Calculations on Hg$_{4}$Ag$_{2}$Pd$_{3}$ (Fmm2) with r2SCAN yield a mass density of 13.49 g cm⁻³, a mean distance to the closest neighbouring atom of 2.836 Å, a lattice parameter a of 4.186 Å, a cell parameter along the b axis of 12.72 Å, a length of lattice vector c of 12.36 Å and an average distance from Ag to its 12 nearest neighbors of 2.924 Å.

Calculations on ordered HfTa$_{1.5}$Nb$_{0.5}$WSi$_{2}$ (Pm) with r2SCAN yield a mass density of 12.62 g cm⁻³, a mean distance to the closest neighbouring atom of 2.600 Å, a lattice parameter a of 6.179 Å, a cell parameter along the b axis of 5.067 Å, a length of lattice vector c of 6.191 Å and an interaxial angle β in the conventional cell of 90.10 deg.

Calculations on LaYAl2O6 (Imm2) with r2SCAN yield a mass density of 5.954 g cm⁻³, a mean distance to the closest neighbouring atom of 1.983 Å, a lattice parameter a of 5.297 Å, a cell parameter along the b axis of 7.481 Å, a length of lattice vector c of 5.318 Å and an average distance from La to its 12 nearest neighbors of 2.664 Å.

Calculations on La3YSc4Pt8 (I4/mmm) with r2SCAN yield a mass density of 11.34 g cm⁻³, a mean distance to the closest neighbouring atom of 2.889 Å, a lattice parameter a of 6.865 Å, a length of lattice vector c of 13.95 Å, an average distance from Y to its 14 nearest neighbors of 3.243 Å and an average distance from La to its 14 nearest neighbors of 3.287 Å.

Calculations on ordered Ba$_{0.25}$Sr$_{0.5}$Ca$_{0.25}$S (Cmmm) with HSE06 yield a mass density of 3.609 g cm⁻³, a mean distance to the closest neighbouring atom of 2.973 Å, a lattice parameter a of 8.563 Å, a cell parameter along the b axis of 12.10 Å, a length of lattice vector c of 4.272 Å and an average distance from Sr to its 6 nearest neighbors of 3.027 Å.

With r2SCAN, we obtain for ordered AgIn$_{0.5}$Ga$_{0.5}$Se$_{0.5}$Te$_{1.5}$ (P1) a mass density of 5.812 g cm⁻³, a mean distance to the closest neighbouring atom of 2.599 Å, a lattice parameter a of 6.317 Å, a cell parameter along the b axis of 6.373 Å, a length of lattice vector c of 7.544 Å and an average distance from Ga to its 4 nearest neighbors of 2.591 Å.

Calculations on MgYCo$_{4}$ (F$\bar{4}$3m) with r2SCAN yield a mass density of 6.718 g cm⁻³, a mean distance to the closest neighbouring atom of 2.621 Å, a lattice parameter a of 7.013 Å and an average distance from Co to its 6 nearest neighbors of 2.480 Å.

Calculations on BaGaAlSe$_{4}$ (P4/nbm) with r2SCAN yield a mass density of 4.450 g cm⁻³, a mean distance to the closest neighbouring atom of 2.549 Å, a lattice parameter a of 8.117 Å, a length of lattice vector c of 6.229 Å and an average distance from Se to its 2 nearest neighbors of 2.413 Å.

Calculations on ordered Al$_{2}$Sn$_{0.5}$Si$_{0.5}$Te (I$\bar{4}$) with HSE06 yield a mass density of 3.752 g cm⁻³, a mean distance to the closest neighbouring atom of 2.543 Å, a lattice parameter a of 6.077 Å, a length of lattice vector c of 12.22 Å, an average distance from Si to its 4 nearest neighbors of 2.443 Å and an average distance from Sn to its 4 nearest neighbors of 2.622 Å.

Calculations on Zr$_{2}$TiRe$_{8}$Al (P3m1) with r2SCAN yield a mass density of 14.52 g cm⁻³, a mean distance to the closest neighbouring atom of 2.701 Å, a lattice parameter a of 5.209 Å, a length of lattice vector c of 8.503 Å, an average distance from Ti to its 16 nearest neighbors of 3.085 Å and an average distance from Zr to its 16 nearest neighbors of 3.084 Å.

Calculations on Zr$_{3}$NiIrPdAl$_{3}$ (P$\bar{6}$) with r2SCAN yield a mass density of 7.742 g cm⁻³, a mean distance to the closest neighbouring atom of 2.638 Å, a lattice parameter a of 7.109 Å, a length of lattice vector c of 3.489 Å, an average distance from Ir to its 9 nearest neighbors of 2.753 Å and an average distance from Ni to its 9 nearest neighbors of 2.716 Å.

With r2SCAN, we obtain for Sr2AcYO4I2 (Amm2) a mass density of 5.491 g cm⁻³, a mean distance to the closest neighbouring atom of 2.573 Å, a lattice parameter a of 5.966 Å, a cell parameter along the b axis of 5.964 Å, a length of lattice vector c of 13.75 Å and an average distance from Ac to its 4 nearest neighbors of 2.409 Å.

Calculations on ordered Sn$_{0.25}$Ge$_{0.25}$Si$_{3.5}$C (Pm) with r2SCAN yield a mass density of 3.123 g cm⁻³, a mean distance to the closest neighbouring atom of 2.144 Å, a lattice parameter a of 6.251 Å, a cell parameter along the b axis of 3.607 Å, a length of lattice vector c of 15.06 Å and an interaxial angle β in the conventional cell of 97.97 deg.

With r2SCAN, we obtain for YInN$_{2}$ (Pmmm) a mass density of 7.037 g cm⁻³, a mean distance to the closest neighbouring atom of 2.363 Å, a lattice parameter a of 3.392 Å, a cell parameter along the b axis of 4.832 Å, a length of lattice vector c of 10.01 Å and an average distance from In to its 6 nearest neighbors of 2.375 Å.

Calculations on ordered Na$_{0.5}$Li$_{0.5}$BC (Pmm2) with r2SCAN yield a mass density of 2.405 g cm⁻³, a mean distance to the closest neighbouring atom of 1.904 Å, an average distance from Na to its 18 nearest neighbors of 2.613 Å and an average distance from Li to its 18 nearest neighbors of 2.608 Å.

With HSE06, we obtain for GaAlBAs$_{3}$ (Pm) a mass density of 4.725 g cm⁻³, a mean distance to the closest neighbouring atom of 2.234 Å, a lattice parameter a of 6.660 Å, a cell parameter along the b axis of 3.775 Å, a length of lattice vector c of 9.289 Å and an interaxial angle β in the conventional cell of 90.35 deg.

Calculations on Pb$_{4}$SnSe$_{3}$TeS (Pm) with PBEsol yield a mass density of 7.811 g cm⁻³, a mean distance to the closest neighbouring atom of 2.966 Å, a lattice parameter a of 7.460 Å, a cell parameter along the b axis of 4.322 Å, a length of lattice vector c of 17.91 Å and an interaxial angle β in the conventional cell of 98.25 deg.

Calculations on ordered CdSn$_{0.75}$Ge$_{0.25}$As$_{2}$ (I$\bar{4}$m2) with r2SCAN yield a mass density of 5.547 g cm⁻³, a mean distance to the closest neighbouring atom of 2.588 Å, a lattice parameter a of 8.456 Å, a length of lattice vector c of 12.37 Å, an average distance from Ge to its 4 nearest neighbors of 2.509 Å and an average distance from Sn to its 4 nearest neighbors of 2.640 Å.

With r2SCAN, we obtain for Ti$_{2}$V$_{6}$C$_{4}$AsP$_{3}$ (Cm) a mass density of 5.543 g cm⁻³, a mean distance to the closest neighbouring atom of 2.167 Å, a lattice parameter a of 22.81 Å, a cell parameter along the b axis of 3.103 Å, a length of lattice vector c of 5.378 Å and an interaxial angle β in the conventional cell of 103.6 deg.

Calculations on BeHg$_{2}$PbS$_{4}$ (P$\bar{4}$2m) with r2SCAN yield a mass density of 6.348 g cm⁻³, a mean distance to the closest neighbouring atom of 2.341 Å, a lattice parameter a of 5.981 Å, a length of lattice vector c of 5.452 Å, an average distance from Hg to its 4 nearest neighbors of 2.599 Å and an average distance from Pb to its 4 nearest neighbors of 2.793 Å.

With HSE06, we obtain for ordered In$_{0.25}$Al$_{0.75}$As$_{0.125}$P$_{0.125}$Sb$_{0.75}$ (Cm) a mass density of 4.454 g cm⁻³, a mean distance to the closest neighbouring atom of 2.572 Å, a lattice parameter a of 14.97 Å, a cell parameter along the b axis of 8.626 Å, a length of lattice vector c of 8.668 Å and an interaxial angle β in the conventional cell of 125.1 deg.

With r2SCAN, we obtain for K2C4N4IBr (C2/m) a mass density of 2.216 g cm⁻³, a mean distance to the closest neighbouring atom of 1.613 Å, a lattice parameter a of 19.09 Å, a cell parameter along the b axis of 4.480 Å, a length of lattice vector c of 7.251 Å and an interaxial angle β in the conventional cell of 109.9 deg.

Calculations on CuNiAl$_{4}$Ru$_{4}$ (P4/m) with r2SCAN yield a mass density of 8.174 g cm⁻³, a mean distance to the closest neighbouring atom of 2.539 Å, a lattice parameter a of 6.565 Å, a length of lattice vector c of 2.990 Å, an average distance from Cu to its 14 nearest neighbors of 2.729 Å and an average distance from Ni to its 14 nearest neighbors of 2.724 Å.

With r2SCAN, we obtain for ordered Sc$_{2}$Ni$_{3}$Si$_{0.5}$Ge$_{0.5}$ (P$\bar{3}$m1) a mass density of 6.309 g cm⁻³, a mean distance to the closest neighbouring atom of 2.526 Å, a lattice parameter a of 4.983 Å, a length of lattice vector c of 7.745 Å, an average distance from Si to its 6 nearest neighbors of 2.389 Å and an average distance from Ge to its 6 nearest neighbors of 2.457 Å.